DFT results

r²SCAN gives Ag8Zn (space group I4/mmm, no. 139) an absorption of a small sphere in water (400 to 700 nm) of 47 μm²/μm³ and an absorption of a small sphere in water (700 to 1350 nm) of 0.48 μm²/μm³.

r²SCAN gives Zn5Al (space group C2/m) a mean Bader charge (Zn) of -0.12 e and a mean Bader charge (Al) of 0.61 e.